First-principles data

Within PBEsol ΔSCF on r2SCAN+rVV10 geometries, an O atom (in O2Ru; bonded to Ru, and to Ru of the surface) of reacted RuO4 (split into O2Ru (on Ru) and 2 × O (on Ru)) on clean Ru(0001) (0.99 nm⁻² coverage) (remark: not checked against measurements; other products may be lower) is found to have an O 1s CLS vs. Ru-bonded O in gas-phase RuO4 (WF of the adsorbate-free surface added) of -4.33 eV.
Within r2SCAN+rVV10, the reaction O-H* + Hf(NMe2)4 → O-Hf(NMe2)3* + HNMe2 (Hf(NMe2)4 = tetrakis(dimethylamido)hafnium) at a full inhibitor layer of acetic acid (bound by AcOH + OH* → C2H3O2* + H2O; 5.4 per nm²) on amorphous Al2O3 with 7.2 OH/nm² (lateral cell area: 1.11 nm²) (remark: one patch of a glass that a learned potential made; the reference layer relaxed to a lower form; the slab has a lower form) is found to have a d(H–N) of the reacting pair at the TS of 1.26 Å, a d(Hf–O) of the reacting pair at the TS of 3.62 Å, a d(O–H) of the reacting pair at the TS of 1.29 Å and a d(Hf–N) of the reacting pair at the TS of 2.25 Å.